First-principles data

Compound; Case; Method; Remark; Highest occupied level of the slab relative to the vacuum level before reaction [eV]; Vacuum-aligned LUMO level of the starting slab [eV]
H-terminated Si(100)-(2×1) (one H per dimer atom); etch step (*Si)2(*SiH)Si• + SF4(g) → (*Si)2(*SiH)SiF + SF3(g) (the dangling bond taking F from SF4), 1.18 nm² surface cell; r²SCAN+rVV10; its k-points omit Γ, so the gap may be too wide; -5.10; -3.97